{"formula": "nitrogen-decorated oxygen vacancy close to the a-Al₂O₃/bixbyite-In₂O₃(001) interface", "case": "2.4 Å inside the bixbyite In₂O₃ layer, measured from interface 1", "xc": "r²SCAN", "remark": "one site in one model; shallow levels aren't counted", "net charge of the most stable defect state at E_F − E_V = 0 in bixbyite In₂O₃ [e]": 3, "charge state of lowest formation energy with E_F at the CBM of In₂O₃ in the bixbyite structure [e]": -1}